Calculated properties

According to r2SCAN+SOC, conduction electrons in Ag$_2$BeSnSe$_4$ [I$\bar{4}$2m] (remark: The undoped crystal's own electrons and holes change the coefficient by 10 μV/K or more up to 10¹⁹ per cm³ at 600 K and up to 10¹⁹ at 900 K, and the second set's often at heavier doping and lower temperature too. Those values hang on the gap, and on giving electrons and holes the same relaxation time. r2SCAN usually makes a gap too narrow. HSE06 gives these bands a gap of 0.64 eV) has a Seebeck coefficient at 900 K (doping 1e+18 per cm³) of -103 μV/K, a Seebeck coefficient at 900 K (doping 1e+19 per cm³) of -135 μV/K and a Seebeck coefficient at 900 K (doping 1e+20 per cm³) of -155 μV/K.

At the DFT (r2SCAN) level, InO(OH) [Pmn2$_1$] (temperature: 300 K) shows a frequency below which heat is carried (50%) of 74 cm-1 and a frequency below which heat is carried (90%) of 161 cm-1.

According to DFT (r2SCAN), Mg$_3$MoO$_6$ [R3] has a strongest Raman line of 791 cm-1, a strongest Raman line percent of area of 28, a strongest Raman line efficiency of 300 ×10⁻⁹ per cm per sr, a total Raman efficiency of 1100 ×10⁻⁹ per cm per sr and a mean electronic permittivity of 4.25.

According to DFT (r2SCAN), Mg2MoO4(SeO3) [P21] (at 300 K) has a frequency below which heat is carried (50%) of 44 cm-1 and a frequency below which heat is carried (90%) of 178 cm-1.

At the PBEsol+SOC level, Pd$_3$Te$_2$ [Cmcm] shows an electron phonon coupling lambda of 0.71, a three lowest branches share of lambda of 26 %, a superconducting temperature of 2.6 K, a superconducting temperature anisotropic of 2.8 K, a superconducting temperature by McMillan's formula of 2.9 K and a superconducting temperature by Allen and Dynes formula of 3.0 K.

According to r2SCAN+rVV10, Ba2CaIn2P4 [C2/m] (at 300 K) has a lattice thermal conductivity within one 100 nm grain (a) of 1.3 W/(m K), a lattice thermal conductivity within one 100 nm grain (b) of 2.5 W/(m K) and a lattice thermal conductivity within one 100 nm grain (c) of 1.1 W/(m K).

At the DFT (r2SCAN) level, Mg$_2$CdO$_3$ [P$\bar{3}$m1] shows a strongest infrared line of 344 cm-1, a strongest infrared line's intensity of 1988 km/mol, a total infrared intensity of 3766 km/mol and a highest polar longitudinal frequency of 647 cm-1.

At the HSE06+SOC level, electrons in ZnC4N2H4I2 [P21/m] shows a Seebeck coefficient at 900 K (doping 1e+18 per cm³) of -753 μV/K, a Seebeck coefficient at 900 K (doping 1e+19 per cm³) of -554 μV/K, a Seebeck coefficient at 900 K (doping 1e+20 per cm³) of -355 μV/K and a Seebeck coefficient at 900 K (doping 1e+21 per cm³) of -153 μV/K.